First-principles data

Calculations on the reaction Ru(tmm)(CO)3 → C7H5O3Ru* + H* (by C-H scission; Ru(tmm)(CO)3 = tricarbonyl(trimethylenemethane)ruthenium) at a full inhibitor layer of pyridine (bound by pyridine → pyridine*; 2.5 per nm²) on clean Ru(0001) surface (cell footprint 1.57 nm², gas pressure set to 10 Pa) with transition-state theory on rev-vdW-DF2//r2SCAN+rVV10 (remark: not checked against measurements; an unconfirmed saddle; the inhibitors move aside, over an unknown barrier; with estimated vibrations) yield an Arrhenius E_a of the reaction from the adsorbed state at 250 °C of 1.21 eV, a log10 of the rate constant from the adsorbed state in s⁻¹ at 250 °C of 0.8, a log10 of the rate constant of the reverse reaction in s⁻¹ at 250 °C of 4.3 and a log10 of the reaction probability per surface collision at 250 °C of -12.7.
Calculations on the reaction O-H* + Ru(cymene)(chd) → O-Ru(cymene)(chd·H)* (Ru(cymene)(chd) = (1,3-cyclohexadiene)(p-cymene)ruthenium) on amorphous SiO₂ surface bearing 4.1 OH groups per nm² (cell footprint 1.45 nm², gas pressure set to 10 Pa) with transition-state theory on optB88-vdW//r2SCAN+rVV10 (remark: r2SCAN+rVV10 missed its lab check on sticking probabilities; a lower path may exist; one patch of a glass that a learned potential made; the saddle may be that of another motion; the slab has a lower form) yield an Arrhenius E_a of the reaction from the adsorbed state at 250 °C of 0.59 eV, a log10 of the rate constant from the adsorbed state in s⁻¹ at 250 °C of 6.3, a log10 of the rate constant of the reverse reaction in s⁻¹ at 250 °C of 8.3 and a log₁₀ of the forward reaction rate per surface site (s⁻¹) at 250 °C, back reaction ignored of 4.1.
With transition-state theory on rev-vdW-DF2//r2SCAN+rVV10, we obtain for the reaction [C4H6O2]H* + RuO4 → [C4H6O2]ORuO2(OH)* at a full inhibitor layer of butanoic acid (bound by nPrCOOH → C4H7O2* + ½ H2; 6.1 per nm²) on clean Cu(111) surface (cell footprint 1.48 nm², gas pressure set to 10 Pa) (remark: not checked against measurements; an unconfirmed saddle; the adsorbed precursor is ionized, so this holds only at about one per cell; with estimated vibrations) an Arrhenius E_a of the reaction from the adsorbed state at 250 °C of 1.14 eV and a log10 of the rate constant from the adsorbed state in s⁻¹ at 250 °C of 0.6.
With transition-state theory on optB88-vdW//r2SCAN+rVV10, we obtain for the reaction Ru(tmm)(CO)3 → Ru(tmm)(CO)2* + CO* (Ru(tmm)(CO)3 = tricarbonyl(trimethylenemethane)ruthenium) at a full inhibitor layer of butanal (bound by butanal → C4H7O* + ½ H2; 4.0 per nm²), less one molecule per cell, on bare W(110) (1.48 nm² cell, gas at 10 Pa) (remark: not checked against measurements; from a constrained structure, not a true saddle; the inhibitors move aside, over an unknown barrier; the rate leaves out the wait in a deeper state, so may be far too fast; the top may be a constrained point on the way into the layer; with estimated vibrations) an Arrhenius E_a of the reaction from the adsorbed state at 250 °C of 1.61 eV, a log10 of the rate constant from the adsorbed state in s⁻¹ at 250 °C of -2.0, a log10 of the rate constant of the reverse reaction in s⁻¹ at 250 °C of -13.2 and a log10 of the reaction probability per surface collision at 250 °C of -11.2.
Calculations on the reaction C4H11OSi* + H2 → SiMe3(OMe) + H* at a full inhibitor layer of methoxytrimethylsilane (bound by SiMe3(OMe) → SiC4H11O* + ½ H2; 2.6 per nm²) on clean Mo(110) surface (cell footprint 1.54 nm², gas pressure set to 10 Pa) with transition-state theory on rev-vdW-DF2//r2SCAN+rVV10 (remark: r2SCAN+rVV10 missed its lab check on layers' densities and losses; a barrierless path may exist; a higher saddle may lie on the way; a lower path may exist; the adsorbed molecule has a nearly broken bond; the saddle covers only part of the step) yield an Arrhenius E_a of the reaction from the adsorbed state at 250 °C of 0.51 eV and a log10 of the rate constant from the adsorbed state in s⁻¹ at 250 °C of 6.8.
With transition-state theory on optB88-vdW//r2SCAN+rVV10, we obtain for the reaction [C4H9S]* + Ru(PhEt)(Et-chd) → [C4H9S]Ru(PhEt)* + Et-chd (Ru(PhEt)(Et-chd) = (1-ethyl-1,4-cyclohexadiene)(ethylbenzene)ruthenium) at a full inhibitor layer of butanethiol (bound by BuSH → C4H9S* + ½ H2; 5.6 per nm²) on bare (100) face of TiN (cell footprint 1.78 nm², gas pressure set to 10 Pa) (remark: not checked against measurements; from a constrained structure, not a true saddle; its electronic state is in doubt; the reference layer relaxed to a lower form; with estimated vibrations) an Arrhenius E_a of the reaction from the adsorbed state at 250 °C of 6.58 eV, a log10 of the rate constant from the adsorbed state in s⁻¹ at 250 °C of -49.5 and a log10 of the reaction probability per surface collision at 250 °C of -62.8.
With transition-state theory on HSE06-D3(BJ)//r2SCAN+rVV10, we obtain for the reaction [C6H6N]* + WCl5 → Cl* + [C6H6N]WCl4 at a full inhibitor layer of aniline (bound by aniline + OH* → C6H6N* + H2O; 4.5 per nm²) on amorphous Al₂O₃ surface bearing 7.2 OH groups per nm² (cell footprint 1.11 nm², gas pressure set to 10 Pa) (remark: not checked against measurements; its electronic state is in doubt; one patch of a glass that a learned potential made; the slab has a lower form; the top may be a constrained point on the way into the layer; with estimated vibrations) an Arrhenius E_a of the reaction from the adsorbed state at 400 °C of 2.45 eV and a log10 of the rate constant from the adsorbed state in s⁻¹ at 400 °C of -6.5.
With transition-state theory on r2SCAN+rVV10, we obtain for the reaction [C7H5O2]* + HfCl4 → Cl* + [C7H5O2]HfCl3 at a full inhibitor layer of benzoic acid (bound by PhCOOH + NH2* → C7H5O2* + NH3; 4.3 per nm²) on a-Si₃N₄ slab terminated by NH₂ (4.3 nm⁻²) and NH (4.3 nm⁻²) (cell footprint 1.16 nm², gas pressure set to 10 Pa) (remark: not checked against measurements; a higher saddle may lie on the way; its edge-sharing tetrahedra may be unusually reactive; one patch of a glass that a learned potential made; the slab has a lower form; with estimated vibrations) an Arrhenius E_a of the reaction from the adsorbed state at 250 °C of 2.71 eV, a log10 of the attempt frequency for reaction from the adsorbed state in s⁻¹ at 250 °C of 10.8, a log10 of the rate constant from the adsorbed state in s⁻¹ at 250 °C of -15.3, a log10 of the rate constant of the reverse reaction in s⁻¹ at 250 °C of -3.5 and a log10 of the reaction probability per surface collision at 250 °C of -29.0.
With transition-state theory on HSE06-D3(BJ)//r2SCAN+rVV10, we obtain for the reaction O-H* + MoO2Cl2 → O-MoO2Cl* + HCl at a full inhibitor layer of butanethiol (bound by BuSH + OH* → C4H9S* + H2O; 3.0 per nm²), less one molecule per cell, on m-ZrO₂(1̄11) hydroxylated with 4.5 bridging OH nm⁻² (cell footprint 1.33 nm², gas pressure set to 10 Pa) (remark: not checked against measurements; from a constrained structure, not a true saddle; the products lie above the transition state; with estimated vibrations) an Arrhenius E_a of the reaction from the adsorbed state at 400 °C of 1.55 eV, a log10 of the rate constant from the adsorbed state in s⁻¹ at 400 °C of 1.6 and a log10 of the reaction probability per surface collision at 400 °C of 0.0.
With transition-state theory on optB88-vdW//r2SCAN+rVV10, we obtain for the reaction O-H* + MoO2Cl2 → O-MoO2Cl* + HCl at a full inhibitor layer of acetylacetone (enol) (bound by Hacac + OH* → C5H7O2* + H2O; 3.3 per nm²), less one molecule per cell, on amorphous HfO2 with 6.7 OH per nm² (1.19 nm² cell, gas at 10 Pa) (remark: not checked against measurements; from a constrained structure, not a true saddle; one patch of a glass that a learned potential made; the products lie above the transition state; with estimated vibrations) an Arrhenius E_a of the reaction from the adsorbed state at 400 °C of 0.35 eV, a log10 of the rate constant from the adsorbed state in s⁻¹ at 400 °C of 10.6 and a log10 of the reaction probability per surface collision at 400 °C of -0.1.
Calculations on the reaction [C4H9O3P]H* + Hf(NMe2)4 → [C4H9O3P]Hf(NMe2)3* + HNMe2 (Hf(NMe2)4 = tetrakis(dimethylamido)hafnium) at a full inhibitor layer of butylphosphonic acid (bound by BuPO3H2 + H* → PC4H10O3* + H2; 5.1 per nm²), less one molecule per cell, on H-capped silicon (100)-(2×1) surface, one H on each atom of the dimers (cell footprint 1.18 nm², gas pressure set to 10 Pa) with transition-state theory on optB88-vdW//r2SCAN+rVV10 (remark: not checked against measurements; with estimated vibrations) yield an Arrhenius E_a of the reaction from the adsorbed state at 250 °C of 1.33 eV, a log10 of the rate constant from the adsorbed state in s⁻¹ at 250 °C of -3.7, a log10 of the rate constant of the reverse reaction in s⁻¹ at 250 °C of 6.5 and a log10 of the reaction probability per surface collision at 250 °C of -14.5.